We ran r2SCAN+rVV10 on a surface Ru atom (bonded to 9 Ru, and to Al and C of the adsorbate; 0.1 Å above the adsorbate-free surface's top heavy atom; one of 3 alike) beside intact adsorbed AlMe3 on adsorbate-free Ru(0001) (adsorbate coverage of 0.99 per nm²) (remark: at best metastable, as a reacted form is lower) and found that its shortest Ru-Ru bond distance is 2.61 angstrom, its maximum Ru–Ru bond length is 2.86 angstrom, its interatomic distance of the Ru-Al bond (substrate to adsorbate) is 2.51 angstrom and its interatomic distance of the Ru-C bond (substrate to adsorbate) is 2.54 angstrom.